## H_i defect in amorphous In-Zn oxide, cation ratio In:Zn = 5:1, averaged over sites
DD-PBE0 results
remark: a learned potential made the glass; not checked against measurements; some of its traps are shallow in r2SCAN, and may ionise in a larger cell
E_rel of OH next to two trapped electrons (charge -1, hydride taken as zero): -0.53 eV